Calculated properties

SrAg2Te2 (P-3m1), (10-11) surface, 14.2 Å film
functional: r²SCAN
theoretical direct band gap: 1.550 eV

α-V2O5 (Pmmn), P substituting for O (1-fold site), 1 in 20
functional: r²SCAN
remark: doubtful
ΔE$_{sub}$: 1.80 eV

Ti$_{4}$NbGa$_{3}$ (I4/mcm), (101) face, t$_{film}$ = 4.5 Å
functional: PBEsol
density of states N(E) averaged over approximately E$_{F}$ ± 0.2 eV: 1.122 states/eV per atom
highest spin moment of any atom: 0.000 μ_B

Zr$_{2}$TiS$_{6}$ (P$\bar{3}$m1), phosphorus on the sulfur site (P$_{S}$) (site 2 of 3), 1/24 substitution
functional: MACE-MPA-0+D3(BJ) (machine-learned potential)
ΔE$_{sub}$: 2.39 eV

AlB2-type YB$_{2}$, vanadium on the yttrium site, 1/8 substitution
functional: r²SCAN
ΔE$_{sub}$: 0.65 eV

VPt$_{7}$ (I4/mmm), (100) face, t$_{film}$ = 9.7 Å
functional: PET-OMat-S (machine-learned potential)
surface energy per unit area: 2.03 J/m2

Ti$_{8}$Ta (I4/mmm)
functional: PBEsol
lowest zone-center optical phonon frequency (negative if imaginary): 104.1 cm⁻¹

SrCoO$_{2}$Br (Cmcm), neutral oxygen vacancy defect (Vac$_{O}$), calculated in a cell of 30 atoms
functional: HSE06
total magnetization of the cell: 12 μ_B
highest spin moment of any atom: 2.118 μ_B

Ca$_{5}$Ga$_{2}$N$_{4}$ (Cmce)
functional: HSE06
theoretical VBM–CBM gap: 0.00 eV

tetragonal FeSi$_{2}$, platinum on the silicon site (Pt$_{Si}$), doped with 12.5% platinum
functional: PBEsol
remark: doubtful: the average over energy may be far from the value at the Fermi level itself, and can even change the other way
density of states N(E) averaged over approximately E$_{F}$ ± 0.4 eV: 0.541 states/eV per atom

MgCd$_{2}$S$_{3}$ (P3m1), gallium on the cadmium site (Ga$_{Cd}$) (site 4 of 4), 1/12 substitution
functional: PBEsol+D3(BJ)
remark: doubtful: it includes the strain energy of another functional's geometry
ΔE$_{sub}$: 0.83 eV

TiMoS2Se2 (Pm), neutral Ti-on-Mo antisite (next to 5 S and 1 Se), 24-atom cell
functional: LDA
density of states N(E) averaged over approximately E$_{F}$ ± 0.4 eV: 0.465 states/eV per atom

Ni$_{2}$In$_{3}$ (P$\bar{3}$m1), lutetium on the indium site (Lu$_{In}$) (11-fold site), 1/18 substitution
functional: r²SCAN
remark: doubtful: it includes the strain energy of another functional's geometry
ΔE$_{sub}$: -0.43 eV

Mg$_{3}$InAlN$_{4}$ (Cc), neutral nitrogen vacancy defect (Vac$_{N}$) (next to 2 Al and 3 Mg), 36-atom supercell, elemental reference states
functional: SevenNet-0 (machine-learned potential)
formation enthalpy: 2.93 eV

C15 NbCr2 (Fd-3m), Sc substituting for Nb, 1 in 8
functional: TM
density of states N(E) averaged over approximately E$_{F}$ ± 0.4 eV: 0.921 states/eV per atom

Pd$_{3}$Cu$_{3}$In$_{2}$ (Pmmm), tin on the indium site (Sn$_{In}$), 1/8 substitution
functional: r²SCAN
ΔE$_{sub}$: 0.30 eV

ZrTi2C3 (I4/mmm), B substituting for C (next to 2 Ti and 4 Zr), 1 in 15
functional: r²SCAN+SOC
ΔE$_{sub}$: 1.47 eV

chalcopyrite MgSiP$_{2}$ (I$\bar{4}$2d)
functional: HSE06
a-axis lattice constant: 5.710 Å
unit-cell parameter c: 10.17 Å
theoretical density: 2.290 g cm⁻³
average distance from each atom to its closest neighbor: 2.321 Å
Si–neighbour distance averaged over the 4 closest atoms: 2.247 Å
experimental value: a = 5.72, c = 10.12 Å (chalcopyrite, 298 K), density 2.29 g/cm³ (chalcopyrite, from lattice constants)

Bi$_{2}$S$_{2}$Te (R$\bar{3}$m)
functional: MACE-MPA-0+D3(BJ) (machine-learned potential)
lowest zone-center optical phonon frequency (negative if imaginary): 43.83 cm⁻¹

D024 TiPd$_{3}$, antimony on the titanium site (Sb$_{Ti}$) (site 2 of 2), 1/12 substitution
functional: r²SCAN+rVV10
ΔE$_{sub}$: 1.23 eV

Sr2Zn3SnGe4 (P-4m2), neutral Ge-on-Zn antisite (5-fold site), 30-atom cell, from the pure elements
functional: LDA
remark: doubtful: it includes the strain energy of another functional's geometry
formation enthalpy: 0.47 eV

Au$_{4}$CuSn$_{3}$ (P$\bar{6}$m2), neutral copper-on-tin antisite (Cu$_{Sn}$) (site 1 of 2), calculated in a cell of 32 atoms
functional: PBEsol
density of states N(E) averaged over approximately E$_{F}$ ± 0.4 eV: 0.404 states/eV per atom

TlGaSe2 (I4/mcm), (100) surface, 11.9 Å film
functional: PBEsol
VBM depth below vacuum: 5.58 eV

NbMoCo4 (P-3m1)
functional: HSEsol
density of states N(E) averaged over approximately E$_{F}$ ± 0.4 eV: 0.544 states/eV per atom
electron spin polarization in an energy window around E$_{F}$: -13.76 %